DFT results

intermetallic ZrTiAg, (101)-oriented slab, thickness ≈ 10 Å by BEEF-vdW -> workfunction 3.97 eV